Calculations on an O atom (bonded to 3 In and 1 Zn at 1.91 to 2.24 Å) in amorphous oxide with a metal composition of In:Ga:Zn = 3:1:2 (quenched structure 4, no defects) with DFT-r2SCAN (remark: such values missed their lab check; a learned potential made the glass) yield a quadrupole coupling C_Q of ¹⁷O of 2.44 MHz and a field-gradient asymmetry η of 0.33.
With DD-PBE0, we obtain for an interstitial O2 molecule in amorphous InGaZnO4 of low density (5.53 g/cm³) (at a site beside a void where it rests at charge 0 as a triplet O2 molecule, with O bonded to no metal, and O bonded to no metal) (remark: a learned potential made the glass; not checked against measurements, and a related check on crystals missed; one site in one model) an effective correlation energy U of 0.36 eV.
Calculations on O trapped at a vacancy of N in Ti2N in P42/mnm with PBEsol on rescaled r²SCAN geometries (remark: not checked against measurements) yield a log10 of the vacancies per host atom needed to trap half of the O (100 °C) of -25.0, a log10 of the vacancies per host atom needed to trap half of the O (400 °C) of -13.9 and a log10 of the vacancies per host atom needed to trap half of the O (800 °C) of -8.7.
Calculations on I(ads) on Al3Sc(111), Al/Sc-terminated with RPBE//rev-vdW-DF2 (remark: the same calculation in rev-vdW-DF2 missed its lab check on binding energies) yield a harmonic free energy of adsorption at 10 Pa (200 °C) of -1.54 eV, a harmonic free energy of adsorption at 10 Pa (300 °C) of -1.33 eV and a harmonic free energy of adsorption at 10 Pa (400 °C) of -1.13 eV.
Calculations on the reaction Ir(CH2CHCH2)(CO)3(g) → Ir(s) + CH2CCH2(g) + 3 CO(g) + 1/2 H2(g) with ωB97M-V with measured sublimation enthalpies (remark: this method missed its lab check) yield a reaction enthalpy at 298 K of 2.27 eV.
Calculations on a C_{O}-Mo_{In} pair in c-In2O3 (charge +3, C1 symmetry, local vibrational mode: the 2nd highest of 2) with DFT-r2SCAN yield a share of the mode's kinetic energy (on the defect's C) of 0.56, a share of the mode's kinetic energy (on an O 1.33 Å from the defect's C) of 0.12, a share of the mode's kinetic energy (on a nearby O) of 0.12, a share of the mode's kinetic energy (on a Mo 1.82 Å from the defect's C) of 0.02 and an angle of the motion from a ⟨110⟩ direction (for the defect's C) of 18 degrees.
With r²SCAN+rVV10, we obtain for the reaction O-H* + SiPh(OMe)3 → O-SiPh(OMe)2* + MeOH (first ligand exchange) on amorphous SiO2 with 4.1 OH/nm² (in-plane supercell area 1.45 nm²) (remark: one patch of a glass that a learned potential made) a length of the new Si-O bond in the product of 1.63 Å.
With PBEsol + Landauer transport, we obtain for the Σ19 (331)[1-10] symmetric tilt grain boundary in CsCl-type IrAl (remark: the same calculation in r2SCAN missed its lab check on pure metals' clean boundaries; may not be converged) a specific resistance of 7.53 fΩ m², a mean electron reflection probability of 71.0 % and a Landauer conductance per area of 0.09434 ×10¹⁵ S/m².